{"compound": "rubidium tellurate", "space_group": "I4/mmm", "method": "r²SCAN", "bulk modulus B_0 [GPa]": 65}
{"compound": "Lu2Mn2Se5", "space_group": "C2/m", "method": "r2SCAN+rVV10", "ρ_calc [g/cc]": 6.18, "decomposition energy (negative if stable) [meV atom⁻¹]": 42, "atomisation energy per atom [eV/atom]": 4.83}
{"compound": "RaBaPbTeO6", "space_group": "R3", "method": "HSE", "calculated band-gap energy [eV]": 4.82}
{"compound": "CaCu5-type GdCo5", "method": "GGA-PBE", "magnetic moment [μB per atom]": 0.01, "experiment": "saturation moment per atom 0.217 μB (CaCu5 type, 1.4 K)"}